Task: estimate the DD-RSH-CAM result for In_Al in Ga3AlNP3 (Pmm2) (1 out of 4).
Answer: theoretical largest gap near EF 1.498 eV and theoretical ε(lowest unoccupied) − ε(highest occupied) 1.498 eV

Task: estimate the r2SCAN+D3(BJ) result for the (100) surface of GaAl2N3 (C2/m) (6.2 Å film).
Answer: surface energy per unit area 1.62 J m-2

Task: estimate the DFT-PBEsol result for ordered Mg0.4Cd0.2Zn0.4S (I-4m2).
Answer: single-crystal elastic constant C13 56.87 GPa, single-crystal elastic constant C33 86.13 GPa, single-crystal elastic constant C44 30.27 GPa, Poisson's ratio (Hill) 0.346, polycrystalline longitudinal elastic wave velocity vl 5.250 km s⁻¹ and transverse acoustic velocity vT in polycrystalline form 2.545 km s⁻¹

Task: estimate the DFT (r2SCAN) result for ordered MoSi1.5Ge0.5 (Amm2).
Answer: density of states within about 0.2 eV of the Fermi energy 0.074 states/eV per atom